Simulation summary

r²SCAN gives substitutional S on the Al sublattice at the Σ7 (321)/[-111] STGB in CsCl-type RuAl (substituted for the most compressed Al atom, one solute atom per 1.00 nm² of grain boundary) (remark: not checked against measurements) an energy of the segregated solute minus that of the solute on a substitutional site in bulk RuAl of -0.90 eV.
GGA-PBEsol predicts that Cu substituting for Ru at the coincidence interface of RuAl(110) with Ti-terminated TiN(111) (areal solute density 1/1.64 nm⁻², commensurate 13:21 surface cells, θ = 11.3°, ε(TiN) = 1.7%, -1.2%) (remark: not checked against measurements; an idealized interface, with no sites tried inside the TiN) has a ΔE_seg for the lowest-energy segregation site, bulk RuAl substitutional reference (negative = attractive) of -0.01 eV.